Calculated properties

compound & space group & case & method & remark & result \\
\hline
GaEr2La & P4/mmm & - & MACE-MPA-0 (machine-learned potential) & without LO-TO splitting & highest Γ-point phonon frequency 134 cm-1 \\
Ni2Pt3Ru & P3m1 & - & PBEsol & without LO-TO splitting & highest Γ-point phonon frequency 273 cm-1 \\
Au3In & P63/mmc & - & r²SCAN & - & volumetric mass density 15.95 g/cc; mean nearest-neighbor separation 2.948 Å; unit-cell edge length a 5.950 Å; unit cell dimension c 4.793 Å; average distance from the Au site to its 12 nearest neighbors 2.962 Å \\
SnSc & Cmcm & - & PET-OMat-S (machine-learned potential) & - & atomic volume 24.0 Å3/atom \\
ZrAuGa & P63mc & - & PET-OMat-S (machine-learned potential) & - & bulk modulus B0 118 GPa \\
TiGeP2O & Cc & - & PBEsol & - & heat of formation -0.72 eV/atom \\
BiTlF4 & R-3m & - & HSE06 & - & calculated lowest direct bandgap 5.060 eV \\
BiCdSbTe & R3m & fixed CdInSbTe cell & SCAN & - & calculated lowest direct bandgap 0.461 eV \\